Formula  Symmetry  Theory  Result
Cs3In5Ga4  I-4m2  r2SCAN shifted to the HSE06 gap  index of refraction at 589 nm for light polarized perpendicular to the c-axis 4.04; index of refraction for c-polarized light (589 nm) 5.13
lutetium orthotantalate  I41/a  r2SCAN shifted to the HSE06 gap  index of refraction at 589 nm for light polarized perpendicular to the c-axis 2.12; index of refraction for c-polarized light (589 nm) 2.05
VSbSe3  Pnma  r2SCAN+rVV10 shifted to the HSE06 gap  index of refraction along a at a wavelength of 589 nm 3.77; refractive index along the b axis at 589 nm 4.14; index of refraction for c-polarized light (589 nm) 3.94
olivine-type lithium manganese arsenate  -  r2SCAN+U shifted to the HSE06 gap  index of refraction along a at a wavelength of 589 nm 1.79; refractive index along the b axis at 589 nm 1.77; index of refraction for c-polarized light (589 nm) 1.82